Simulation summary

- non-crystalline InGaZnO₄, O atom (bonded to 3 Ga; 3.67 Å from the defect) at an O vacancy holding one H (charge +1; as H on metal; the missing O was bonded to 1 In and 2 Ga; nearest metals Ga at 1.9 Å, Ga at 2.1 Å, In at 2.3 Å, Zn at 2.8 Å and Zn at 3.1 Å): HSE06 on r2SCAN geometries (remark: such values missed their lab check; a learned potential made the glass; includes a lasting rearrangement of the glass) C_Q(¹⁷O) 5.34 MHz